With r2SCAN meta-GGA, we obtain for Y4Ga2O in P21/m a formation energy of -1.33 eV atom⁻¹.

With HSE06 hybrid DFT, we obtain for AgCuTiTe3 in C2/m a formation energy of -0.49 eV atom⁻¹.

Experiment gives YAlO3 (perovskite, Pnma) a formation enthalpy of -1813.4 kJ/mol (298 K). With r2SCAN meta-GGA, we obtain for YAlO3 in P63cm a formation energy of -3.54 eV atom⁻¹.

Calculations on OsPt15B16 in Cm with r2SCAN meta-GGA yield a formation energy of -0.16 eV atom⁻¹.

Calculations on CaCu6Ge2 in P4/mmm with r2SCAN+rVV10 yield a formation energy of -0.18 eV atom⁻¹.

With r2SCAN meta-GGA, we obtain for GdBiO3 in R-3 a formation energy of -2.45 eV atom⁻¹.

In experiments on AlPO4 (phase not stated), the formation enthalpy is -1733.8 kJ/mol, or -2.9949 eV/atom (single crystal, 298 K). Calculations on AlPO4 in I-4 with r2SCAN+rVV10 yield a formation energy of -2.87 eV atom⁻¹.

With r2SCAN meta-GGA, we obtain for Ca2NiN2 in I4/mmm a formation energy of -0.85 eV atom⁻¹.

With HSE06 hybrid DFT, we obtain for Zn2Ti3O8 in P63mc a formation energy of -2.66 eV atom⁻¹.

With r2SCAN meta-GGA, we obtain for alpha-Zr2O(PO4)2 in C2/m a formation energy of -3.09 eV atom⁻¹.

With r2SCAN+rVV10, we obtain for Pb4SeCl6 in Cm a formation energy of -1.29 eV atom⁻¹.

Calculations on Sr4Al6O13 in I-43m with r2SCAN meta-GGA yield a formation energy of -3.27 eV atom⁻¹.

With r2SCAN meta-GGA, we obtain for Pd3Sb in Pmma a formation energy of -0.39 eV atom⁻¹.

Calculations on Ga2SiTe in I-42d with optB86b-vdW yield a formation energy of -0.12 eV atom⁻¹.

With r2SCAN meta-GGA, we obtain for La3ScAl8 in R3m a formation energy of -0.50 eV atom⁻¹.

With r2SCANh, we obtain for SrMg8Hg3S12 in P1 a formation energy of -1.34 eV atom⁻¹.